Computed values

r2SCAN gives an O vacancy with added H near the interface of Al2O3 on As-terminated GaAs(001) (1.8 Å into the amorphous Al2O3 from interface 1, the upper As-terminated (001) face of GaAs against Al2O3) (remark: one site in one model; not checked against measurements) an E_b (>0 bound) vs. interstitial H at 4.4 Å in a-Al2O3, E_F = E_VBM(GaAs) of 0.42 eV, a H dissociation energy to an interstitial site 4.4 Å into a-Al2O3, midgap E_F of GaAs (positive if bound) of 0.24 eV and an E_b (>0 bound) vs. interstitial H at 4.4 Å in a-Al2O3, E_F = E_CBM(GaAs) of 0.24 eV.